Calculations on LiZnSiPN4 in Pc with r2SCAN+rVV10 yield an upper NQR transition frequency ν_+ of ¹⁴N of 2.125 MHz.
With r2SCAN+rVV10, we obtain for LiCaSiPN4 in I-4 an upper NQR transition frequency ν_+ of ¹⁴N of 1.693 MHz.